- amorphous InGaZnO_x (In/Ga/Zn molar ratio 1/3/6), O atom (bonded to 1 Ga and 3 Zn; 3.50 Å from the defect) at an O vacancy (charge +2; the missing O was bonded to 4 Zn; nearest metals Zn at 2.4 Å, Zn at 2.8 Å, Zn at 3.0 Å, Zn at 3.1 Å and Ga at 3.6 Å): HSE06 on r²SCAN geometries (remark: such values missed their lab check; a learned potential made the glass; includes a lasting rearrangement of the glass) quadrupole coupling C_Q of ¹⁷O -2.65 MHz
- amorphous InGaZnO_x (In/Ga/Zn molar ratio 2/1/3), O atom (bonded to 3 In and 1 Zn; 2.69 Å from the defect) at interstitial H (charge -1; as H on metal; nearest metals Zn at 1.7 Å, Zn at 1.7 Å, Zn at 2.5 Å, Zn at 2.7 Å and In at 3.0 Å): LAK on r²SCAN geometries (remark: such values missed their lab check; a learned potential made the glass; usually not the lowest form at this charge; includes a lasting rearrangement of the glass) quadrupole coupling C_Q of ¹⁷O 3.31 MHz
- amorphous In-Ga-Zn oxide (In:Ga:Zn = 10:1:1), O atom (neighbours Zn at 1.88 Å (which has 3 O), In at 2.18 Å (5 O), In at 2.29 Å (6 O), In at 2.36 Å (6 O); 2.85 Å from the defect) at an O vacancy (charge +2; the missing O was bonded to 2 In and 1 Zn; nearest metals In at 2.4 Å, Zn at 2.5 Å, In at 2.6 Å, In at 3.3 Å and In at 3.6 Å): HSE06 on r²SCAN geometries (remark: such values missed their lab check; a learned potential made the glass; the structure isn't a minimum in HSE06; includes a lasting rearrangement of the glass; the sign means little, as η is near 1) quadrupole coupling C_Q of ¹⁷O -1.56 MHz, field-gradient asymmetry η 0.86
- amorphous In-Ga oxide (In:Ga = 2:1), O atom (of a hydroxyl; neighbours In at 2.17 Å (which has 6 O), In at 2.20 Å (6 O), In at 2.27 Å (6 O); H at 0.974 Å; 0.97 Å from the defect) at an O vacancy holding two H (charge +2; as one H on metal and a hydroxyl; the missing O was bonded to 1 In and 2 Ga; nearest metals Ga at 2.0 Å, Ga at 2.1 Å, In at 2.4 Å, In at 3.0 Å and Ga at 3.7 Å): LAK on r²SCAN geometries (remark: such values missed their lab check; a learned potential made the glass) quadrupole coupling C_Q of ¹⁷O -5.97 MHz, field-gradient asymmetry η 0.33